hexagonal SrTe in No. 194
functional: r2SCAN+rVV10
cell volume per atom: 37.5 Å³/atom